DFT results

| formula | functional | remark | adsorption energy from the free atom, once it has entered or rearranged the surface [eV] |
|---|---|---|---|
| single hafnium adatom at an A-type step, with its square microfacet, on Ag(111) | r²SCAN+rVV10 | this method missed its lab check on metal adatoms; one such structure, met by chance | -5.018 |
| a single Ru adatom on Cu(100) with W in a quarter of its top layer | PBEsol | the same calculation in r2SCAN+rVV10 missed its lab check on metal adatoms; a lower site may have been missed; probably depends on the cell's size; the added element's arrangement is assumed; one such structure, met by chance | -8.394 |